First-principles data

When Cu4TiTe4 (I-42m, no. 121) (ε_[110] = -0.75%, uniaxial) is calculated with GGA-PBEsol, the lowest zone-center optical phonon frequency (negative if imaginary) is 61.63 cm^-1. When AuCuIn4 (I422, no. 97) is calculated with PET-OMat-S (machine-learned potential), the lowest zone-center optical phonon frequency (negative if imaginary) is 32.45 cm^-1. We ran HSE06 hybrid DFT on Hf8Rh2AgAu (I4/mmm, no. 139) and found that its volume per atom is 19.7 Å³ per atom. We ran GGA-PBEsol on TbZnSn2 (P4/nmm) (remark: without LO-TO splitting) and found that its highest-frequency Γ mode without LO–TO splitting is 171 cm^-1. We ran HSE06 hybrid DFT on Mg4SnSb (P4/mmm, no. 123) and found that its ΔEf is -0.24 eV/atom. When Ca4Zn (I4/m, no. 87) (using the Sr4Zn cell parameters) is calculated with GGA-PBEsol, the calculated electronic band gap is 0.00 eV. We ran MACE-MPA-0 (machine-learned potential) on Hf2V3Ag (R-3m) and found that its lowest zone-center optical phonon frequency (negative if imaginary) is 66.72 cm^-1. We ran SevenNet-0 (machine-learned potential) on ZnAlBS4 (I-4, no. 82) and found that its VRH shear modulus G is 25.61 GPa, its aggregate Young's modulus Y (VRH) is 66.64 GPa, its elastic stiffness coefficient c11 is 85.17 GPa, its elastic stiffness coefficient c12 is 35.06 GPa, its elastic stiffness coefficient c13 is 47.38 GPa and its elastic stiffness coefficient c33 is 73.10 GPa. When wurtz-stannite MgCu2SiSe4 (ε_[010] = +1.2%, uniaxial) is calculated with r²SCAN+D3(BJ)-ATM, the ΔE vs. the undeformed cell is 0.659 meV/atom and the uniaxial stress σ (positive in tension) is 0.815 GPa. When CaCoOS (Cmc2_1, no. 36) (+3% [010]/[100] shear strain) is calculated with r2SCAN meta-GGA, the avg. NN distance rNN is 2.071 Å, the minimum first-shell distance around Ca is 2.267 Å and the distance from Ca to its farthest first-shell neighbor is 2.280 Å. We ran PBEsol+DMFT on LuRu2B2 (I4/mmm) and found that its largest long-lived d-shell local moment in the paramagnetic state is 0.084 Bohr magnetons, its largest instantaneous d-electron local moment is 1.485 Bohr magnetons and its quasiparticle mass enhancement is 1.096. When Ag4TiTe4 (I-42m, no. 121) is calculated with DFT-LDA, the calculated minimum direct band gap is 1.140 eV. When tetragonal PbTiO3 (P4mm) is calculated with HSE06+BSE, the EB of the lowest-lying direct exciton is 0.478 eV and the refractive index at 589 nm including excitonic effects is 2.543. Experiment gives it a refractive index of 2.75 (tetragonal, at 589 nm). We ran r2SCAN meta-GGA on HgGa4Bi4Se (R3m) (remark: without LO-TO splitting) and found that its highest-frequency Γ mode without LO–TO splitting is 229 cm^-1. When Ga2Al2N3As (Cm, no. 8) is calculated with r2SCAN meta-GGA, the mean distance d_avg of the 4 nearest atoms from the As site is 2.282 Å. We ran HSEsol on Ti2ZrVGe2 (P-4m2, no. 115) and found that its D(E) averaged from about 0.2 eV below to about 0.2 eV above EF is 0.619 states/eV per atom. We ran r2SCAN meta-GGA on WPtAg (P4/nmm) (-1.2% biaxial strain in the (001) plane) and found that its volume per atom is 15.8 Å³ per atom. When MgHf3As4 (Pm-3m, no. 221) is calculated with HSE06 hybrid DFT, the ν_VRH is 0.251, the isotropic aggregate VP is 4.867 km s⁻¹, the isotropic aggregate VS is 2.807 km s⁻¹ and the θD^el is 342.5 K. We ran HSE06 hybrid DFT on antiperovskite Ti3AlC and found that its lowest zone-center optical phonon frequency (negative if imaginary) is 217.7 cm^-1. When full-Heusler MnFe2Si (ε_[001] = +0.75%, uniaxial) is calculated with HSE06 hybrid DFT, the calculated electronic band gap is 0.00 eV. We ran GGA-PBEsol on Ga4NP2Bi (Pmm2) (remark: without LO-TO splitting) and found that its highest-frequency Γ mode without LO–TO splitting is 421 cm^-1. We ran PET-OMat-S (machine-learned potential) on Al3PAs2 (I-4m2, no. 119) (external pressure of 2 GPa) and found that its volume per atom is 22.0 Å³ per atom. We ran mBEEF on YCuTl5 (P4/mmm, no. 123) and found that its ΔEf is -0.13 eV/atom. We ran BEEF-vdW on ScCo3B (Pm-3m) (remark: without LO-TO splitting) and found that its highest-frequency Γ mode without LO–TO splitting is 670 cm^-1.